Simulation summary

| formula | space group | system | method | density of states within about 0.4 eV of the Fermi level [states/eV per atom] |
|---|---|---|---|---|
| PtAgCu6 | P4/mmm | Au substituting for Ag, 1 in 4 | r²SCAN-L | 0.276 |